Computed values

C on Si's site with added H near the interface of nitrided SiO2 on the polar faces of 4H-SiC, 0.7 Å from interface 1 into the 4H-SiC, Si-face (0001) 4H-SiC in contact with nitrided SiO2 / HSE06 (remark: one site in one model; shallow levels aren't counted; the passivant doesn't stay bonded at the defect) / most stable defect charge state at the valence-band edge of 4H-SiC: 1 e / stable charge state at the CBM of 4H-SiC: -1 e